Simulation summary

We ran r²SCAN ΔSCF on r²SCAN+rVV10 geometries on a surface Co atom (bonded to H and 9 Co, and to P of the adsorbate; 0.1 Å above the adsorbate-free surface's top heavy atom; one of 2 alike) beside reacted PH3 (split into PH2 (on Co) and H (on Co)) on bare Co(0001) slab (areal coverage of 1.19 per square nanometer) (remark: its lab check passed, but had no case like this; other products may be lower; about the mean of a spin-split line) and found that its EB(Co 2p3/2) − EB(substrate Co 2p3/2) is -0.03 eV, its Co 2p3/2 initial-state shift vs. the substrate line is -0.15 eV and its final-state (screening) contribution to the Co 2p3/2 binding energy shift from the substrate line is 0.12 eV.